VIn7Cu16O32 (C2, No. 5) by DFT (r2SCAN) (remark: the magnetic order is undecided) → magnetic moment 0.11 μB per atom
InAsS3 (Cmc2_1, No. 36) by r2SCAN+rVV10 → magnetic moment 0.00 μB per atom
Ga3Ru4Mn (Im-3m, No. 229) by DFT (r2SCAN) → magnetic moment 0.35 μB per atom
PtCo2 (I4/mmm, No. 139) by DFT (r2SCAN) → magnetic moment 1.40 μB per atom